crystal  symmetry  case  method  remark  result  experimental value
Cd4LiSr(10-11) surface  P-6m2  -  r²SCAN  -  surface energy 0.69 J/m^2  -
Sc6Sb5Se  C2/m  -  r²SCAN  -  D_calc 5.39 g/cm3; decomposition energy (negative if stable) 3 meV atom⁻¹; atomisation energy per atom 4.53 eV/atom; N(EF) 0.23 per eV per atom  -
Cl6Mn2Tl  P-31m  temperature: 300  r2SCAN+U+rVV10  without scattering by spins  r2SCAN+U Boltzmann-transport lattice thermal conductivity κl along the highest-κ direction at 300 K 0.66 W m-1 K-1; average κL at 300 K without isotope scattering (r2SCAN+U, phonon BTE) 0.54 W m-1 K-1; a-axis lattice thermal conductivity κ_lat at 300 K (r2SCAN+U, phonon BTE) 0.66 W m-1 K-1; lattice contribution to the thermal conductivity along b at 300 K (Peierls–Boltzmann equation, r2SCAN with a Hubbard U correction) 0.66 W m-1 K-1; phonon thermal conductivity in the c direction at 300 K from the BTE with r2SCAN+U force constants 0.31 W m-1 K-1  -
HfZr2  P6/mmm  (30-31) surface  r²SCAN  -  surface energy 2.06 J/m^2  -
GeHTi2  P63/mmc  -  r²SCAN  the magnetic order is undecided  largest atomic magnetic moment 0.26 Bohr magnetons; Js 0.21 T; abs((N_↑ − N_↓)/(N_↑ + N_↓)) at EF 4 %; lowest energy among non-FM spin configurations, referenced to FM 2 meV per magnetic atom  -
GaNdSb2  I-42d  -  Boltzmann equation in r2SCAN+rVV10  without scattering by electrons; metallic, and in good metals electrons carry most of the heat; the lattice part leaves out scattering by electrons, so may be too high  ratio of maximum to minimum directional lattice thermal conductivity at 300 K from the Boltzmann transport equation with the r2SCAN functional 2.84; worst-direction phonon thermal conductivity kph at 300 K (Boltzmann transport, r2SCAN) 1.66 W m-1 K-1; average lattice thermal conductivity at 300 K (r2SCAN+rVV10) 3.7 W m-1 K-1  -
Ag4O4Si  P42/n  -  GGA-PBEsol  -  magnetization M 0.00 μ_B/atom  -
CuScSi  Pnma  -  r²SCAN  -  B0 121 GPa  -
NiRhSn4(112) surface  P4/mmm  NM calculation  r²SCAN  -  E_vac − EF 4.53 eV  -
As4CdIn2Sn  I-42m  -  r²SCAN  -  cell volume per atom 28.4 Å3/atom  -
moncheite (PtTe2)  -  -  phonons alone in r2SCAN, at 300 K  relaxed again to a c axis 7% longer than its try's  mean free path of conduction electrons at 300 K with the r2SCAN meta-GGA 8.1 nm  -
KSi2N3  Cmc21  -  r²SCAN  -  cell volume per atom 11.2 Å3/atom  -
Mn2CrSbO6  P21/c  -  Meep, on r2SCAN with the gap of HSE06  -  polarization extinction ratio (PER) of the wire grid at 248 nm 8.0 dB; WGP transmission T (λ = 248 nm) 75 %  -
Fe3Pd5(010) surface  Cmmm  -  r²SCAN  -  surface energy 1.85 J/m^2  -
orthorhombic perovskite O3RuSr(100) surface  -  -  r²SCAN  -  E_vac − EF 4.37 eV  O3RuSr (Pnma): work function 4.95 eV
Pt3RhSb8  P2/m  -  phonons alone in r2SCAN, at 300 K  -  mean free path of conduction electrons at 300 K with the r2SCAN meta-GGA 19.2 nm  -
Mg2SeTe  R3m  -  HSE  -  magnetization M 0.00 μ_B/atom  -
stannite-type CuGaSe4Zn2  -  -  HSE  -  HSE06 BTE lattice thermal conductivity κL in the best-conducting direction at 300 K 9.22 W m-1 K-1  -
Ni6Pr12Zn  Im-3  -  r²SCAN  -  G 17 GPa; Young's modulus (Y) 46 GPa  -
CrO5P  P4/n  -  r2SCAN+U+rVV10  -  four-phonon scattering fraction for heat-carrying modes at 300 K from the Boltzmann transport equation with r2SCAN+U 6.2 %; r2SCAN+U BTE phonon MFP at 50% thermal conductivity accumulation at 300 K 56.1 nm  -
sodalite-type Al6Ca4O13(110) surface  -  -  r²SCAN  -  surface energy 1.34 J/m^2  -
BaYCuSe3  Cmcm  -  r²SCAN  -  D_calc 5.62 g/cm3; decomposition energy (negative if stable) -60 meV atom⁻¹; atomisation energy per atom 4.79 eV/atom  -
CoO6Pb2W  C2/m  gap: HSE06, wavelength: 248, period: 100, width: 30, height: 150  an index that was given by hand  with an index that was given by hand  polarization extinction ratio (PER) of the wire grid at 248 nm 34.3 dB; WGP transmission T (λ = 248 nm) 44 %; Re(ñ) of the film at 248 nm 2.71; k (film, λ = 248 nm) 1.25  -
NdFe5Ga7  Imm2  -  r²SCAN  -  E_f -0.26 eV/atom  -
CdAl5O8  F-43m  -  r²SCAN  -  magnetization M 0.00 μ_B/atom  -
CoFe14Si  Cmmm  -  r²SCAN  -  B0 177 GPa  -
Zr3TiZn4  P4/mmm  -  r²SCAN  -  D_calc 6.89 g/cm3; decomposition energy (negative if stable) 14 meV atom⁻¹; atomisation energy per atom 3.75 eV/atom; N(EF) 0.19 per eV per atom  -
Hg2SiTe4  I-4  -  Boltzmann equation in r2SCAN+rVV10  -  off-diagonal fraction κOD/κL at 300 K (BTE, r2SCAN) 4.82 %; ratio of maximum to minimum directional lattice thermal conductivity at 300 K from the Boltzmann transport equation with the r2SCAN functional 1.47; worst-direction phonon thermal conductivity kph at 300 K (Boltzmann transport, r2SCAN) 0.88 W m-1 K-1; average relative linewidth ⟨Γ/ω⟩ at 300 K from the r2SCAN phonon Boltzmann equation 3.07 %; average lattice thermal conductivity at 300 K (r2SCAN+rVV10) 1.16 W m-1 K-1  -
GeHfO5Sr  C2/c  -  r2SCAN+rVV10  -  B0 115 GPa  -
hexagonal AlPdTb  -  -  r²SCAN  -  cell volume per atom 19.8 Å3/atom  -
B2 RhSc(221) surface  -  -  r²SCAN  -  E_vac − EF 3.41 eV  -
Sc2Se4Sr  Fd-3m  -  r²SCAN  -  E_f -1.96 eV/atom  -